DFT results

Be2Zn6S6TeSe [Pm], Bi substituting for S (site 4 of 6), 1 in 12 by PBEsol → computed occupied-unoccupied gap 0.000 eV